Calculations on a-In-Ga-Sn-O (In:Ga:Sn = 1:1:1) containing an H_i defect (averaged over sites) with HISS (remark: a learned potential made the glass; not checked against measurements; in r2SCAN it would probably ionise first at some sites; a larger cell would probably lower r2SCAN's barrier at some sites) yield a lowest activation energy for one-step transfer of H from metal to oxygen forming OH, charge -1 of 1.28 eV. With B3LYP-D4/C-PCM, we obtain for the third intermediate in the aqueous cleavage of the Si-O bond of SiF2-O in the ring SiF2O(SiH2O) (a cluster model of strained SiO2) by H3PO4 (3 further explicit waters, etchant at 1 mol/L, associative path; at this point: adduct) a length of the Si–O bond to the leaving group of 1.822 angstrom. Calculations on gaseous SbCl2(OiPr) (name: dichloro(isopropoxo)antimony) with ωB97M-V//ωB97X-D3(BJ) (remark: not checked against measurements; the ion is at best metastable) yield an ionization energy (adiabatic) of 9.52 eV. With PBE0-D3(BJ) on r²SCAN+rVV10 geometries, we obtain for the reaction Ge-Se + H2 → Ge-H + H-Se of one molecule with one Ge-Se bond in amorphous phase of GeSe (lowest among the bonds of this kind examined) (remark: the same calculation in r2SCAN+rVV10 missed its lab check on reaction energies; a learned potential made the glass) an E(product) − E(empty glass) − E(free molecule) of 0.05 eV. Calculations on the Ca_Al–Si_Al pair in sapphire (Al₂O₃) (ground-state configuration in each charge state) with HSE (remark: not checked against measurements) yield a lowest eigenvalue of the elastic dipole tensor in charge state 0 (positive for lattice expansion) of 9.5 eV, a median of the three elastic dipole tensor eigenvalues for the defect with charge 0 (positive when the crystal tends to expand) of 16.3 eV and a maximum eigenvalue of the elastic dipole tensor Pij for q = 0 (positive = expansive) of 16.3 eV. With PBE0-D3(BJ) on r²SCAN+rVV10 geometries, we obtain for the reaction Si-C + H2S → Si-SH + H-C of one molecule with one Si-C bond in Si₄₂C₁₀O₆₄ model of amorphous silicon oxycarbide containing 9 at.% carbon and no hydrogen (for a representative 1.89 Å bond between the Si under attack (bound to 2 O, 2 C) and the leaving-group C (bound to 4 Si, at 82°, 112° and 120° to the bond)) (remark: the same calculation in r2SCAN+rVV10 missed its lab check on reaction energies; the glass is a bond-switching model) an E(product) − E(empty glass) − E(free molecule) of 1.43 eV. Calculations on Mo(acac) + O → Mo + CH₃C(O)₂CHC(CH₃)O, all species adsorbed, on Mo(111) (acac: acetylacetonate) with harmonic transition-state theory on optB88-vdW//rev-vdW-DF2 (remark: the same calculation in rev-vdW-DF2 missed its lab check on barriers; the saddle is only one stage's, and another may be higher; DFT didn't follow the whole path) yield a common logarithm of the rate constant of the forward reaction in s⁻¹ per site, at 200 °C and unit coverages of -5.1, a common logarithm of the rate constant of the forward reaction in s⁻¹ per site, at 300 °C and unit coverages of -2.0, a common logarithm of the rate constant of the forward reaction in s⁻¹ per site, at 400 °C and unit coverages of 0.1 and a log10 of the backward rate constant in site⁻¹ s⁻¹ at 300 °C and unit coverages of 4.1. Calculations on the reaction CH3CH2CH2* → CH3CHCH2* + H* on Co/Si-terminated CoSi2(110) with optB88-vdW//rev-vdW-DF2 (remark: the same calculation in rev-vdW-DF2 missed its lab check) yield an activation energy from the adsorbed reactant of 0.84 eV. Calculations on the reaction GeH3SiH3(g) → GeH2SiH3* + H* (dissociative adsorption; GeH2SiH3 goes to the Ge rest atom and H to the Ge adatom) at an adatom and the nearest rest atom (bare Ge and bare Ge) on adatom-reconstructed clean Ge(111)-2×2 (1.66 nm² slab cell) with RPBE//r²SCAN+rVV10 (remark: r2SCAN+rVV10 missed its lab check on barriers; a lower path may exist) yield an Ea from the adsorbed state of 0.93 eV, a transition-state energy relative to the separated reactants of 1.15 eV, a reverse reaction barrier of 1.48 eV and an overall reaction barrier, maximum energy rise from any state to a subsequent state of 1.15 eV. With BEEF-vdW on rescaled rev-vdW-DF2 geometries, we obtain for Mg_Mo in MoSi₂(110) (tetragonal, Mo/Si termination, site depth 2.3 Å) (remark: the same calculation in rev-vdW-DF2 missed its lab check on pure metals) a Mg-for-Mo substitution energy vs. solid magnesium and molybdenum of 2.99 eV and a ΔE_seg (this site minus the equivalent site at 4.6 Å depth) of -0.28 eV. With r²SCAN, we obtain for the 24 In atoms in amorphous indium-zinc oxide (1:2 In:Zn) (non-defective cell, melt-quench realization 3) (remark: not checked against measurements; a learned potential made the glass) an average initial-state In 1s binding energy shift of the 9 atoms coordinated by 5 O, relative to the average over all In atoms of 0.11 eV and an average initial-state In 1s binding energy shift of the 14 atoms coordinated by 6 O, relative to the average over all In atoms of -0.09 eV. With HSE, we obtain for O interstitial near the amorphous Al₂O₃/amorphous SiO₂ interface (0.5 Å into the amorphous Al2O3 from interface 2, bonded to 1 O + 1 Si at charge +1, bonded to 1 Al + 1 Si at charge -2, Fermi level at the VBM of amorphous Al2O3, against O2 molecules) (remark: one site in one model; not checked against measurements) a ΔHf (q = 0) of 1.22 eV. Calculations on the reaction acac* + N2H4* → Hacac* + NH2NH* on Rh(100) (Hacac: acetylacetone (enol), acac: acetylacetonate) with RPBE//rev-vdW-DF2 (remark: not checked against measurements) yield an energy change of the surface reaction, each species adsorbed on its own of -0.22 eV. With r²SCAN+rVV10, we obtain for a free-standing rutile (P42/mnm) SnO₂(110) slab with 6 cation layers (bare 2×1 supercell of 43 Å² with 1 Zn substituting for Sn and 1 O vacancy, dopants in cation layer 2 from the surface) (remark: not checked against measurements) a solution energy (taking up wurtzite ZnO and giving off rutile SnO2) of 2.270 eV per Zn and an E_vac offset change vs. undoped film (dopant-side face − far face) of -0.07 eV. Calculations on the Liᵢ defect in MgO in Fm-3m (defect charge of +1) with PBEsol (partly with r²SCAN force constants) + T-matrix (remark: not checked against measurements; the defect's scattering is probably a little low; a charged defect's resonance can depend on the cell's size) yield a f_res,min from the phonon scattering phase shifts, sharp or broad resonance of 7.0 THz. With r²SCAN ΔSCF, we obtain for an In atom (neighbours O at 2.16, 2.21, 2.23, 2.25 and 2.32 Å; H at 1.80 Å; nearest metal Zn at 2.98 Å; 1.8 Å from the defect) at interstitial H (charge -1; as H on metal; nearest metals In at 1.8 Å, In at 2.7 Å, Zn at 2.9 Å, In at 2.9 Å and Zn at 3.5 Å) in amorphous In-Zn oxide (In:Zn = 1:1) (remark: not checked against measurements; a learned potential made the glass; the structure isn't a minimum in HSE06; usually not the lowest form at this charge; without the cell's charged background, about 0.2 eV higher per unit of positive charge) an In 3d core-level binding energy shift relative to the In average in the defect-free film of -0.37 eV. With a mean-field microkinetic model on optB88-vdW//rev-vdW-DF2 (worse than guessing on published processes), we obtain for thermal ALD of TiSi2 on Si/Ti-terminated C54-TiSi2(131) (axes a < b < c) from Ti(N(CH3)2)2Cl2, then SiCl4, then H2 (doses: 10 Pa for 2 s then 100 Pa for 10 s then 100 Pa for 10 s, with 5 s purges) (remark: this model missed its lab check; growth from the precursor alone may be false; the model has no sink for the precursor's carbon, so any that stays limits growth; saturation is unsure, as dense layers rebuild the surface; self-limited growth, with solid TiN favoured) a net growth per cycle of silicon at a deposition temperature of 400 °C of 0.29 atoms/nm² and a net growth per cycle of titanium at a deposition temperature of 400 °C of 0.17 atoms/nm². With r²SCAN + T-matrix, we obtain for the Znᵢ defect in C in Fd-3m (defect charge of +2) (remark: not checked against measurements) a f_res,min from the phonon scattering phase shifts, sharp or broad resonance of 4.3 THz. Calculations on gaseous Ni(vtms)(CO)3 (name: tricarbonyl(vinyltrimethylsilane)nickel) with G0W0@ωB97X-D3(BJ)//ωB97X-D3(BJ) (remark: not checked against measurements) yield a binding energy of occupied level 1, counted from the highest, with levels of like energy grouped of 7.8 eV, a binding energy of occupied level 2, counted from the highest, with levels of like energy grouped of 8.1 eV, a binding energy of occupied level 3, counted from the highest, with levels of like energy grouped of 8.9 eV, a binding energy of occupied level 4, counted from the highest, with levels of like energy grouped of 10.6 eV, a binding energy of occupied level 5, counted from the highest, with levels of like energy grouped of 11.0 eV and a binding energy of occupied level 6, counted from the highest, with levels of like energy grouped of 11.0 eV. With optB88-vdW on rev-vdW-DF2 geometries, we obtain for an ordered monolayer of the amine C4H11N (R-NH2 → RNH2*, R = butyl) on bare AlN(10-10) (3.24 molecules per nm², 1 per cell) (remark: this kind of calculation missed its lab check; such changes were mostly too negative; protons moved, so the layer isn't quite the equation's product) a WF shift vs. uncoated substrate (flat-band vacuum-level step) of -0.29 eV. With ωB97M-V//r²SCAN+rVV10, we obtain for the ligand transfer F* + BCl3 → Cl* + BFCl2, which hands Cl to a top In atom (originally bonded to 6 F; already with 2 Cl in place of as many F) on InF₃ (01-12) (lateral cell area of 1.17 nm²) (remark: not checked against measurements; other bonds change too; the product has a lower form) a ΔE (separated reactants → separated products) of -0.03 eV and an E_des(product) of 1.23 eV. Calculations on the N_O–Zn_In pair in c-In₂O₃ (charge -1, spin 1/2, on the In site with 6 O at a mean 2.19 Å, about C1 symmetry, nucleus: Zn with 5 O at 2.01 to 2.22 Å, part of the defect, 2.63 Å from the atom with the most spin) with HSE yield an atomic spin population (Voronoi partitioning) of 0.016 electrons, a s contribution to the site's PAW-sphere spin magnetisation of -0.003 electrons and an atomic d spin population ρd (PAW sphere) of 0.010 electrons. Calculations on the aqueous cleavage of the Si-O bond of Si(OH)2F-OSiH3 (a cluster model of SiO2) by F⁻ (1 further explicit water, etchant at 1 mol/L, associative path) with DLPNO-CCSD(T)/CBS//B3LYP-D4 plus ωB97M-V/SMD solvation (remark: this method missed its lab check; with so few waters the separated reactants lie too high, so the etchant seems too reactive) yield a ΔG(separated reactants → reactant complex) at 25 °C of -23.5 kJ mol⁻¹, a ΔG of TS1 for Si-F bond formation at 25 °C with respect to the separate reactants of -5.9 kJ mol⁻¹, a ΔGIM relative to the sum of the isolated reactants (adduct intermediate, T = 25 °C) of -42.6 kJ mol⁻¹, a Gibbs free energy of TS2 (Si–O bond cleavage with H transfer) relative to the separated reactants at 25 °C of 21.3 kJ mol⁻¹ and a relative Gibbs energy of the post-reaction complex (25 °C, separated reactants as zero) of -30.8 kJ mol⁻¹. Calculations on solid Cr(C8H12BN)(CO)3 (C8H12BN has SMILES C1=CB2CCCCN2C=C1) (molecular crystal, SG P21/c, 4 f.u./primitive cell) with rev-vdW-DF2 yield a mean Cr–C bond distance of 2.047 angstrom, a mean Cr–B bond distance of 2.368 angstrom, a mean Cr–N bond distance of 2.219 angstrom, a closest approach of carbon and hydrogen atoms in different molecules of 2.69 angstrom, a closest approach of boron and hydrogen atoms in different molecules of 2.85 angstrom and a closest approach of oxygen and hydrogen atoms in different molecules of 2.48 angstrom. Calculations on an isolated Cl adatom on the bare ZrN(100) surface with rev-vdW-DF2 (remark: not checked against measurements; the program warned about an electronic state) yield an E_ads (vs. isolated atom, negative = bound) of -4.612 eV. Calculations on the recoil ejection of HfF from the surface of a-HfO₂ with OH at 6.7 per nm², then fluorine-substituted (F for OH, 5.0 per nm²) (Hf at z_top − 1.91 Å (z_top = highest atom), HfF kicked as one unit along the outward normal, bonded to the surface via 3 Hf-O and 2 Hf-F, A = 1.19 nm², T = 0 K) with r²SCAN (remark: not checked against measurements; a learned potential made the glass) yield an unrelaxed binding energy of HfF (cost of removal as a neutral unit, all atoms fixed) of 20.32 eV. Calculations on the Tiᵢ defect in orthorhombic Sb₂Se₃ in Pnma with r²SCAN+rVV10 yield a Bader charge of the Ti atom in charge state +4 of 1.67 e, a Bader charge of the Ti atom in charge state +3 of 1.55 e, a Bader charge of the Ti atom in charge state +2 of 1.43 e, a Bader charge of the Ti atom in charge state 0 of 1.56 e, a Bader charge of the Ti atom in charge state -1 of 1.46 e and a Bader charge of the Ti atom in charge state -2 of 1.49 e. With r²SCAN+rVV10//rev-vdW-DF2, we obtain for the fragmentation of adsorbed Al(CH₃)Cl into AlCl and CH₃ adspecies on Al-terminated NiAl(100) (remark: this method puts whole depositions too far uphill) an energy change of the surface reaction, each species adsorbed on its own of -0.50 eV. With optB86b-vdW on r²SCAN geometries, we obtain for the Pdᵢ defect in HfN in Fm-3m (remark: not checked against measurements; it pushes an atom of N off its site) a solution energy of Pd relative to bulk Pd of 8.65 eV. With vdW-DF2, we obtain for Hf(NMe2)4 on the clean Ru(10-10) surface (1.09 intact molecules per nm²) a shortest Hf_ads–Ru_surf bond distance of 2.89 angstrom. Calculations on the Cl_O–Ga_Zr pair in baddeleyite (ZrO₂) (charge -1, spin 1/2, on the O site with 3 Zr at a mean 2.09 Å, about C1 symmetry, nucleus: Zr with 6 O at 2.12 to 2.29 Å and 1 Cl at 2.51 Å, with the most spin) with HSE (remark: this charge is never the stable one) yield an atomic spin population (Voronoi partitioning) of 0.364 electrons, a s contribution to the site's PAW-sphere spin magnetisation of 0.030 electrons and an atomic d spin population ρd (PAW sphere) of 0.268 electrons. With r²SCAN with semicore states, we obtain for a Ga atom (bonded to 4 O at 1.81 to 1.89 Å) (the higher in coupling of 2 such) in amorphous Ga-Zn oxide (Ga:Zn = 1:1) (defect-free, quenched sample 6) (remark: such values missed their lab check; a learned potential made the glass) a nuclear quadrupole coupling constant C_Q of ⁷¹Ga of -17.5 MHz.